| crystal | space group | system | functional | remark | result |
|---|---|---|---|---|---|
| monoclinic Al2NP | Cm, #8 | substitutional Ge impurity at the P site (site 1 of 2), 1/8 substitution | GGA-PBEsol | doubtful | theoretical widest gap near the Fermi level 0.278 eV |
| tetragonal BaAg3In4 | P4/mmm, #123 | substitutional Rb impurity at the Ba site, 1/4 substitution | optPBE-vdW | - | substitution energy 1.30 eV |